Formula; Symmetry; System; Functional; Result; observed
hexagonal BN; P6_3/mmc; under biaxial strain of -1% in the (0001) plane; rVV10; "unit-cell parameter a 2.491 Å; mass density 2.297 g/cc; average nearest-neighbor distance ⟨dNN⟩ 1.438 Å; distance from nitrogen to the closest atom in its first coordination shell 1.438 Å; maximum first-shell N–neighbour separation r_max 1.438 Å; strain perpendicular to the (0001) plane -0.168 %"; "unstrained BN (hexagonal (h-BN), P63/mmc): a = 2.5, c = 6.66 Å; unstrained BN (hexagonal, P63/mmc): density 2.2 g/cm³"
Hf2Ti3N5; C2/m; -1% biaxial strain in the (001) plane; r²SCAN; "unit-cell parameter a 9.663 Å; b-axis length 4.329 Å; c 6.899 Å; mass density 9.206 g/cc; average nearest-neighbor distance ⟨dNN⟩ 2.141 Å; distance from nitrogen to the closest atom in its first coordination shell 2.122 Å"; -
orthorhombic ordered Mg1.5Cd0.5NI; Cmm2; -; GGA-PBEsol; "unit-cell parameter a 7.445 Å; b-axis length 7.616 Å; c 6.216 Å; mass density 4.402 g/cc; average nearest-neighbor distance ⟨dNN⟩ 2.266 Å; distance from magnesium to the closest atom in its first coordination shell 2.040 Å"; -
SrCuHfO4; I4mm; -; GGA-PBEsol; "unit-cell parameter a 3.756 Å; c 12.05 Å; mass density 7.691 g/cc; average nearest-neighbor distance ⟨dNN⟩ 2.046 Å; distance from oxygen to the closest atom in its first coordination shell 1.878 Å; maximum first-shell O–neighbour separation r_max 2.089 Å"; -
Al2NP; R3m; -1% biaxial strain in the (11-20) plane; GGA-PBEsol; "unit-cell parameter a 3.427 Å; c 17.27 Å; mass density 2.782 g/cc; average nearest-neighbor distance ⟨dNN⟩ 2.015 Å; distance from aluminum to the closest atom in its first coordination shell 1.892 Å; maximum first-shell Al–neighbour separation r_max 2.057 Å"; -
Sr3Zr2O7; I4/mmm; -; r²SCAN; "unit-cell parameter a 4.138 Å; c 20.96 Å; mass density 5.157 g/cc; average nearest-neighbor distance ⟨dNN⟩ 2.199 Å"; -
trigonal Ti3Pt3Ge2Si; P3m1; under biaxial strain of +0.5% in the (0001) plane; GGA-PBE; "unit-cell parameter a 4.233 Å; c 10.29 Å; mass density 9.381 g/cc; average nearest-neighbor distance ⟨dNN⟩ 2.563 Å; distance from platinum to the closest atom in its first coordination shell 2.525 Å; maximum first-shell Pt–neighbour separation r_max 2.620 Å"; -
CdHgTe2; P3m1; +2.4% uniaxial strain along [1-100]; GGA-PBE; "unit-cell parameter a 4.763 Å; c 7.652 Å; mass density 6.390 g/cc; average nearest-neighbor distance ⟨dNN⟩ 2.878 Å; distance from tellurium to the closest atom in its first coordination shell 2.875 Å; maximum first-shell Te–neighbour separation r_max 2.899 Å"; -